Relaxed structures from a DFT study of an ordered monolayer of the carboxylic acid C7HF5O2 (R-COOH → RCOO* + ½ H2, R = pentafluorophenyl) on bare TiN(100)

They can include metastable forms, forms that only their symmetry keeps from distorting, and reference structures, such as a clean host or a free molecule. Many lattices were held, and may come from another functional. Learned potentials proposed many of the starting structures, and made any amorphous part.

A slab (14 C, 10 F, 24 N, 4 O and 24 Ti atoms), relaxed in rev-vdW-DF2 with the first 24 atoms held:
76
Lattice="4.9708 -3.3138 0 4.9708 7.4561 0 0 0 30" pbc="T T F"
N 2.485 -1.657 1
Ti 4.556 -1.243 1
N 0 0 1
Ti 2.071 0.414 1
N 4.142 0.828 1
Ti 6.213 1.243 1
N 1.657 2.485 1
Ti 3.728 2.9 1
N 5.799 3.314 1
Ti 7.87 3.728 1
N 3.314 4.971 1
Ti 5.385 5.385 1
Ti 2.485 -1.657 3.112
N 4.556 -1.243 3.112
Ti 0 0 3.112
N 2.071 0.414 3.112
Ti 4.142 0.828 3.112
N 6.213 1.243 3.112
Ti 1.657 2.485 3.112
N 3.728 2.9 3.112
Ti 5.799 3.314 3.112
N 7.87 3.728 3.112
Ti 3.314 4.971 3.112
N 5.385 5.385 3.112
Ti 4.551 -1.222 5.239
N 0.003 0.002 5.24
Ti 2.092 0.419 5.249
Ti 6.192 1.24 5.241
Ti 3.731 2.879 5.248
Ti 7.852 3.74 5.231
N 3.313 4.968 5.243
Ti 5.407 5.371 5.22
N 2.489 -1.652 5.255
N 4.142 0.829 5.266
N 1.656 2.486 5.267
N 5.795 3.308 5.253
Ti 0.006 -0.002 7.225
Ti 3.318 4.969 7.232
N 4.544 -1.271 7.319
N 6.234 1.266 7.321
N 7.897 3.711 7.326
N 5.367 5.4 7.307
Ti 6.625 -0.825 7.394
N 2.063 0.412 7.375
Ti 4.138 0.83 7.4
N 3.726 2.907 7.374
Ti 5.812 3.321 7.367
Ti 7.456 5.781 7.371
O 6.322 -0.624 9.434
O 4.423 0.621 9.426
O 5.916 3.663 9.427
O 7.206 5.54 9.449
C 5.365 -0.005 10.009
C 6.415 4.695 9.977
F 3.676 4.995 10.657
C 5.956 4.983 11.377
C 5.35 -0.014 11.503
F 1.395 1.126 11.625
F 4.278 2.13 11.63
C 4.593 5.116 11.651
C 5.881 -1.086 12.238
C 4.794 1.045 12.239
F 8.18 5.026 12.22
C 6.848 5.166 12.431
C 4.133 5.413 12.93
F 7.779 2.231 13.172
C 5.864 -1.103 13.63
C 4.787 1.049 13.631
C 6.414 5.456 13.721
C 5.047 5.584 13.969
C 5.32 -0.03 14.332
F 1.374 1.141 14.302
F 4.285 2.11 14.303
F 7.302 5.612 14.724
F 4.608 5.875 15.205
F 5.306 -0.038 15.676

A slab (14 C, 10 F, 24 N, 4 O and 24 Ti atoms), relaxed in rev-vdW-DF2 with the first 24 atoms held:
76
Lattice="-1.6569 8.2846 0 -5.7992 -3.3138 0 0 0 30" pbc="T T F"
N -4.142 -0.829 1
Ti -2.071 -0.414 1
N 0 0 1
Ti -4.557 1.243 1
N -2.485 1.657 1
Ti -0.414 2.071 1
N -4.971 3.314 1
Ti -2.9 3.728 1
N -0.828 4.142 1
Ti -5.385 5.385 1
N -3.314 5.799 1
Ti -1.243 6.213 1
Ti -4.142 -0.829 3.112
N -2.071 -0.414 3.112
Ti 0 0 3.112
N -4.557 1.243 3.112
Ti -2.485 1.657 3.112
N -0.414 2.071 3.112
Ti -4.971 3.314 3.112
N -2.9 3.728 3.112
Ti -0.828 4.142 3.112
N -5.385 5.385 3.112
Ti -3.314 5.799 3.112
N -1.243 6.213 3.112
N -4.147 -0.831 5.247
Ti -2.056 -0.412 5.223
N -6.624 0.827 5.241
Ti -4.532 1.27 5.214
Ti -0.435 2.033 5.228
Ti -7.045 2.931 5.223
Ti -2.92 3.732 5.219
Ti -5.381 5.361 5.236
N -2.485 1.659 5.255
N -4.975 3.312 5.259
N -7.452 4.971 5.26
N -3.315 5.801 5.259
Ti -4.151 -0.843 7.235
Ti -6.624 0.82 7.217
N -2.098 -0.404 7.308
N -4.576 1.213 7.295
N -7.018 2.879 7.3
N -2.885 3.748 7.317
Ti -0.007 0.001 7.385
Ti -2.494 1.666 7.367
N -0.417 2.079 7.388
Ti -4.961 3.321 7.375
N -5.382 5.387 7.38
Ti -3.306 5.806 7.371
O -2.861 1.772 9.408
O -4.79 2.979 9.448
O -3.053 6.065 9.409
O -1.826 7.978 9.426
C -3.923 2.204 9.963
C -2.403 6.996 9.989
F -3.754 -0.559 10.574
C -4.188 1.668 11.34
F -2.021 4.537 11.425
C -2.331 6.913 11.479
C -4.055 0.295 11.584
F -0.924 0.995 11.745
C -2.208 5.676 12.128
C -0.783 -0.233 12.288
F -4.718 3.81 12.254
C -4.554 2.479 12.417
C -4.243 -0.251 12.85
F -4.096 -1.577 13.056
C -2.221 5.571 13.515
C -0.815 -0.321 13.678
C -4.731 1.956 13.697
C -4.577 0.587 13.914
F -2.077 4.365 14.109
C -2.362 6.718 14.295
F -0.971 0.791 14.428
F -5.058 2.766 14.726
F -4.755 0.075 15.143
F -2.38 6.624 15.635

A slab (14 C, 10 F, 24 N, 4 O and 24 Ti atoms), relaxed in rev-vdW-DF2 with the first 24 atoms held:
76
Lattice="7.4561 5.7992 0 -4.9708 3.3138 0 0 0 30" pbc="T T F"
N 0 0 1
N -2.485 1.657 1
Ti -0.414 2.071 1
N 1.657 2.485 1
Ti 3.728 2.9 1
Ti -2.9 3.728 1
N -0.828 4.142 1
Ti 1.243 4.557 1
N 3.314 4.971 1
Ti 5.385 5.385 1
N 0.829 6.628 1
Ti 2.9 7.042 1
Ti 0 0 3.112
Ti -2.485 1.657 3.112
N -0.414 2.071 3.112
Ti 1.657 2.485 3.112
N 3.728 2.9 3.112
N -2.9 3.728 3.112
Ti -0.828 4.142 3.112
N 1.243 4.557 3.112
Ti 3.314 4.971 3.112
N 5.385 5.385 3.112
Ti 0.829 6.628 3.112
N 2.9 7.042 3.112
Ti -0.411 2.054 5.235
Ti 3.706 2.912 5.214
Ti -2.916 3.721 5.24
N -0.83 4.142 5.243
Ti 1.26 4.541 5.22
Ti 5.381 5.407 5.227
N 0.829 6.629 5.236
Ti 2.922 7.047 5.238
N -2.48 1.663 5.262
N 1.652 2.478 5.252
N 3.317 4.977 5.254
N 2.482 9.108 5.264
Ti -0.831 4.146 7.243
Ti 0.836 6.629 7.215
N -0.399 2.097 7.325
N 1.225 4.575 7.326
N 5.371 5.359 7.295
N -1.217 6.2 7.289
Ti 0.008 0.006 7.39
Ti 1.655 2.499 7.355
N -2.896 3.727 7.369
Ti 3.298 4.965 7.361
N 2.891 7.036 7.379
Ti 4.968 7.45 7.388
O 1.987 2.691 9.414
O 7.102 5.936 9.417
O 5.227 7.217 9.424
O 3.286 4.562 9.456
C 2.858 3.46 9.926
F -0.748 4.296 9.97
C 6.123 6.515 9.995
C -0.806 5.013 11.13
C 3.517 2.935 11.172
F 2.101 7.5 11.421
C 6.034 6.352 11.478
F -2.542 2.654 11.783
C 6.578 5.227 12.122
F 0.441 3.275 12.178
C -0.187 4.469 12.249
C -2.004 1.529 12.301
C 3.511 3.617 12.388
F 2.906 4.822 12.485
C -0.238 5.153 13.462
C -0.886 6.387 13.535
C 1.611 8.419 13.509
C -1.996 1.428 13.689
F 2.115 7.309 14.092
C 6.029 6.112 14.299
F -2.513 2.42 14.446
F 0.337 4.622 14.554
F 4.03 3.735 14.709
F 6.034 6 15.637

A slab (14 C, 10 F, 28 N, 4 O and 28 Ti atoms), relaxed in rev-vdW-DF2 with the first 28 atoms held:
84
Lattice="-5.7992 7.4561 0 -5.7992 -3.3138 0 0 0 30" pbc="T T F"
Ti -6.214 -1.243 1
N -4.142 -0.829 1
Ti -2.071 -0.414 1
N 0 0 1
N -6.628 0.828 1
Ti -4.557 1.243 1
N -2.485 1.657 1
N -9.113 2.485 1
Ti -7.042 2.9 1
N -4.971 3.314 1
Ti -2.9 3.728 1
Ti -9.527 4.556 1
N -7.456 4.971 1
Ti -5.385 5.385 1
N -6.214 -1.243 3.112
Ti -4.142 -0.829 3.112
N -2.071 -0.414 3.112
Ti 0 0 3.112
Ti -6.628 0.828 3.112
N -4.557 1.243 3.112
Ti -2.485 1.657 3.112
Ti -9.113 2.485 3.112
N -7.042 2.9 3.112
Ti -4.971 3.314 3.112
N -2.9 3.728 3.112
N -9.527 4.557 3.112
Ti -7.456 4.971 3.112
N -5.385 5.385 3.112
Ti -6.19 -1.226 5.222
Ti -2.09 -0.421 5.24
N -0.007 -0.003 5.236
Ti -8.699 0.43 5.225
Ti -4.572 1.248 5.225
N -2.484 1.661 5.24
Ti -7.042 2.887 5.242
Ti -9.533 4.549 5.233
Ti -5.369 5.374 5.221
N -4.14 -0.828 5.265
N -6.63 0.829 5.26
N -9.11 2.488 5.261
N -4.971 3.314 5.261
N -7.455 4.966 5.251
Ti -2.488 1.655 7.22
Ti -7.472 4.964 7.249
Ti -5.803 7.447 7.249
N -6.231 -1.267 7.293
N -8.676 0.398 7.303
N -4.537 1.261 7.328
N -5.41 5.396 7.306
Ti -4.141 -0.821 7.372
N -2.074 -0.412 7.403
Ti -6.61 0.85 7.367
Ti -9.109 2.469 7.381
N -7.041 2.906 7.383
Ti -4.963 3.325 7.38
N -9.531 4.555 7.357
O -6.447 0.518 9.433
O -9.352 2.219 9.421
O -4.779 3.629 9.419
O -4.598 -0.804 9.495
F -11.513 4.141 9.615
C -5.764 -0.463 9.869
C -4.265 4.648 9.997
C -0.781 0.56 10.519
F -7.547 5.854 10.73
C -6.533 -1.383 10.789
C -1.711 -0.304 11.09
C -4.586 4.845 11.444
F -5.958 2.866 11.566
F -9.068 3.543 11.628
C -7.446 -0.911 11.742
C -2.609 0.201 12.028
F -7.456 0.39 12.089
C -5.457 3.976 12.134
C -9.912 2.646 12.169
C -2.558 1.555 12.369
F -3.509 -0.607 12.612
F -3.403 2.033 13.305
C -5.851 4.213 13.449
C -10.302 2.892 13.483
F -6.683 3.354 14.073
F -9.841 3.978 14.138
C -5.378 5.333 14.126
F -5.754 5.566 15.396

A slab (14 C, 10 F, 28 N, 4 O and 28 Ti atoms), relaxed in rev-vdW-DF2 with the first 28 atoms held:
84
Lattice="-5.7992 7.4561 0 -5.7992 -3.3138 0 0 0 30" pbc="T T F"
Ti -6.214 -1.243 1
N -4.142 -0.829 1
Ti -2.071 -0.414 1
N 0 0 1
N -6.628 0.828 1
Ti -4.557 1.243 1
N -2.485 1.657 1
N -9.113 2.485 1
Ti -7.042 2.9 1
N -4.971 3.314 1
Ti -2.9 3.728 1
Ti -9.527 4.556 1
N -7.456 4.971 1
Ti -5.385 5.385 1
N -6.214 -1.243 3.112
Ti -4.142 -0.829 3.112
N -2.071 -0.414 3.112
Ti 0 0 3.112
Ti -6.628 0.828 3.112
N -4.557 1.243 3.112
Ti -2.485 1.657 3.112
Ti -9.113 2.485 3.112
N -7.042 2.9 3.112
Ti -4.971 3.314 3.112
N -2.9 3.728 3.112
N -9.527 4.557 3.112
Ti -7.456 4.971 3.112
N -5.385 5.385 3.112
Ti -6.219 -1.247 5.234
Ti -2.088 -0.423 5.229
Ti -8.697 0.416 5.227
N -6.623 0.831 5.246
Ti -4.536 1.233 5.221
Ti -7.062 2.909 5.224
N -4.974 3.311 5.242
Ti -9.509 4.564 5.229
Ti -5.383 5.389 5.232
N -4.148 -0.832 5.258
N 0 0 5.25
N -2.481 1.656 5.258
N -9.117 2.487 5.257
N -7.451 4.973 5.262
Ti -0.003 -0.001 7.243
Ti -6.635 0.82 7.241
Ti -4.963 3.324 7.231
N -2.052 -0.428 7.323
N -4.58 1.262 7.303
N -7.015 2.882 7.319
N -9.549 4.573 7.314
N -6.217 -1.246 7.374
Ti -4.139 -0.822 7.367
N -8.698 0.416 7.373
Ti -2.481 1.652 7.369
Ti -9.104 2.487 7.374
Ti -7.453 4.958 7.385
N -5.385 5.384 7.373
O -4.061 -0.445 9.439
O -2.761 1.425 9.425
O -8.986 2.821 9.406
O -7.704 4.688 9.438
C -3.595 0.621 9.955
C -8.478 3.837 9.99
F -6.385 0.585 10.516
C -4.157 1.039 11.28
C -8.874 4.056 11.414
C -5.543 1.012 11.49
F -4.423 5.366 11.515
F -7.593 6.09 11.626
C -9.762 3.184 12.081
C -8.445 5.183 12.146
F -2.018 1.628 12.163
C -3.359 1.581 12.296
C -6.113 1.485 12.669
F -7.451 1.46 12.846
C -10.206 3.427 13.378
C -8.882 5.435 13.443
C -3.911 2.056 13.483
C -5.293 2.01 13.668
F -5.245 5.872 13.982
F -2.658 -0.923 14.105
C -9.769 4.557 14.064
F -3.122 2.545 14.46
F -5.837 2.472 14.808
F -10.19 4.796 15.317

A slab (14 C, 10 F, 28 N, 4 O and 28 Ti atoms), relaxed in rev-vdW-DF2 with the first 28 atoms held:
84
Lattice="-5.7992 7.4561 0 -5.7992 -3.3138 0 0 0 30" pbc="T T F"
Ti -6.214 -1.243 1
N -4.142 -0.829 1
Ti -2.071 -0.414 1
N 0 0 1
N -6.628 0.828 1
Ti -4.557 1.243 1
N -2.485 1.657 1
N -9.113 2.485 1
Ti -7.042 2.9 1
N -4.971 3.314 1
Ti -2.9 3.728 1
Ti -9.527 4.556 1
N -7.456 4.971 1
Ti -5.385 5.385 1
N -6.214 -1.243 3.112
Ti -4.142 -0.829 3.112
N -2.071 -0.414 3.112
Ti 0 0 3.112
Ti -6.628 0.828 3.112
N -4.557 1.243 3.112
Ti -2.485 1.657 3.112
Ti -9.113 2.485 3.112
N -7.042 2.9 3.112
Ti -4.971 3.314 3.112
N -2.9 3.728 3.112
N -9.527 4.557 3.112
Ti -7.456 4.971 3.112
N -5.385 5.385 3.112
Ti -6.194 -1.219 5.233
Ti -2.089 -0.424 5.218
N 0 -0.001 5.241
Ti -4.574 1.243 5.232
N -2.483 1.658 5.248
N -9.116 2.485 5.247
Ti -7.025 2.901 5.235
Ti -2.9 3.728 5.232
Ti -9.51 4.567 5.218
Ti -5.405 5.36 5.231
N -4.142 -0.825 5.252
N -6.633 0.832 5.265
N -4.967 3.311 5.264
N -7.457 4.968 5.258
Ti -2.474 1.669 7.239
Ti -9.122 2.473 7.236
Ti -11.596 4.141 7.224
N -2.05 -0.39 7.302
N -4.53 1.23 7.307
N -7.071 2.915 7.324
N -9.545 4.532 7.32
N -6.211 -1.251 7.387
Ti -4.14 -0.837 7.355
N -8.698 0.415 7.372
Ti -6.621 0.83 7.39
Ti -4.981 3.314 7.388
Ti -7.471 4.973 7.369
N -5.387 5.392 7.38
O -3.789 -0.921 9.401
O -6.44 1.132 9.434
O -5.121 2.979 9.426
O -7.708 5.252 9.459
C -2.761 -1.411 9.969
C -5.751 2.038 10.009
F -2.572 1.336 10.581
C -2.526 -0.92 11.369
C -5.662 1.986 11.501
F -5.831 -0.409 11.553
C -2.473 0.456 11.61
F -5.417 4.367 11.694
C -5.719 0.768 12.201
C -5.476 3.149 12.267
F -8.296 4.341 12.287
C -8.21 5.68 12.463
C -2.326 0.967 12.896
F -2.341 2.299 13.114
C -5.587 0.711 13.587
C -5.375 3.109 13.655
C -2.265 -1.29 13.761
C -2.221 0.088 13.975
F -5.563 -0.482 14.223
C -5.425 1.885 14.318
F -5.208 4.249 14.356
F -8.001 5.322 14.808
F -2.116 0.574 15.224
F -5.292 1.836 15.655

A slab (7 C, 5 F, 16 N, 2 O and 16 Ti atoms), relaxed in rev-vdW-DF2 with the first 16 atoms held:
46
Lattice="4.9708 -3.3138 0 3.3138 4.9708 0 0 0 30" pbc="T T F"
N 2.485 -1.657 1
Ti 4.556 -1.243 1
N 0 0 1
Ti 2.071 0.414 1
N 4.142 0.828 1
Ti 6.213 1.243 1
N 1.657 2.485 1
Ti 3.728 2.9 1
Ti 2.485 -1.657 3.112
N 4.556 -1.243 3.112
Ti 0 0 3.112
N 2.071 0.414 3.112
Ti 4.142 0.828 3.112
N 6.213 1.243 3.112
Ti 1.657 2.485 3.112
N 3.728 2.9 3.112
N 4.97 -3.312 5.248
Ti 2.079 0.429 5.243
Ti 6.203 1.225 5.242
Ti 3.715 2.885 5.24
N 5.799 3.313 5.241
Ti 4.57 -1.224 5.257
N 4.142 0.829 5.261
N 1.657 2.484 5.262
Ti 2.492 -1.656 7.233
Ti 4.96 -3.302 7.258
N 2.056 0.391 7.343
N 3.749 2.927 7.306
N 4.551 -1.25 7.413
Ti 4.142 0.813 7.387
N 6.217 1.251 7.362
Ti 1.656 2.476 7.388
O 3.967 1.162 9.445
O 2.092 2.445 9.445
C 3.231 2.103 9.894
F 7.852 1.632 10.025
C 3.822 2.948 10.982
C 3.627 4.338 10.99
F 5.658 -1.788 11.924
C 0.915 0.199 11.929
F 4.927 1.101 12.026
C 4.693 2.426 11.951
C 1.775 -0.354 12.879
C 5.324 3.242 12.886
F 2.372 0.439 13.785
F 6.153 2.709 13.808

A slab (7 C, 5 F, 16 N, 2 O and 16 Ti atoms), relaxed in rev-vdW-DF2 with the first 16 atoms held:
46
Lattice="4.9708 -3.3138 0 3.3138 4.9708 0 0 0 30" pbc="T T F"
N 2.485 -1.657 1
Ti 4.556 -1.243 1
N 0 0 1
Ti 2.071 0.414 1
N 4.142 0.828 1
Ti 6.213 1.243 1
N 1.657 2.485 1
Ti 3.728 2.9 1
Ti 2.485 -1.657 3.112
N 4.556 -1.243 3.112
Ti 0 0 3.112
N 2.071 0.414 3.112
Ti 4.142 0.828 3.112
N 6.213 1.243 3.112
Ti 1.657 2.485 3.112
N 3.728 2.9 3.112
N 4.971 -3.312 5.241
Ti 4.54 -1.229 5.242
N 6.626 -0.829 5.248
Ti 6.195 1.253 5.24
Ti 3.74 2.888 5.243
Ti 2.092 0.404 5.256
N 4.143 0.83 5.263
N 5.798 3.314 5.261
Ti 0.005 0.002 7.234
N 6.243 1.228 7.307
Ti 1.652 2.472 7.257
N 3.705 2.916 7.342
Ti 2.48 -1.642 7.387
N 4.562 -1.248 7.362
N 2.063 0.42 7.413
Ti 4.138 0.839 7.389
O 4.529 1.036 9.446
O 5.759 2.947 9.441
C 5.448 1.794 9.892
F 6.224 -0.966 10.031
C 6.683 -0.111 10.988
C 6.326 1.246 10.975
F 2.901 1.363 11.926
C 6.936 2.07 11.934
C 2.597 2.674 11.924
F 3.328 -1.587 12.003
C 7.843 1.568 12.864
C 3.185 3.523 12.862
F 5.096 -2.584 13.774
F 4.052 3.027 13.762

A slab (7 C, 5 F, 16 N, 2 O and 16 Ti atoms), relaxed in rev-vdW-DF2 with the first 16 atoms held:
46
Lattice="5.7992 3.3138 0 -4.9708 3.3138 0 0 0 30" pbc="T T F"
N 0 0 1
N -2.485 1.657 1
Ti -0.414 2.071 1
N 1.657 2.485 1
Ti 3.728 2.9 1
Ti -2.9 3.728 1
N -0.828 4.142 1
Ti 1.243 4.556 1
Ti 0 0 3.112
Ti -2.485 1.657 3.112
N -0.414 2.071 3.112
Ti 1.657 2.485 3.112
N 3.728 2.9 3.112
N -2.9 3.728 3.112
Ti -0.828 4.142 3.112
N 1.243 4.557 3.112
Ti -0.426 2.047 5.225
N 1.657 2.486 5.248
Ti 3.739 2.923 5.223
Ti -2.913 3.706 5.231
N -0.827 4.142 5.243
Ti 1.258 4.579 5.249
N -2.486 1.657 5.262
N 0.828 6.627 5.263
Ti 1.664 2.482 7.245
Ti -0.821 4.145 7.228
N -0.395 2.098 7.297
N 3.712 2.878 7.322
N -2.893 3.736 7.35
N 1.235 4.547 7.415
Ti 3.299 4.969 7.381
Ti 0.82 6.622 7.382
O -0.239 0.348 9.439
O -2.088 1.666 9.443
C -0.95 1.306 9.887
F 1.86 1.848 10.029
C -0.336 2.136 10.974
C 1.055 2.333 11.013
F -2.434 2.712 11.983
C -1.089 2.803 11.953
C 1.679 3.078 12.006
F 3.022 3.199 12.025
C -0.485 3.567 12.949
C 0.903 3.698 12.984
F -1.236 4.172 13.892
F 1.487 4.42 13.955
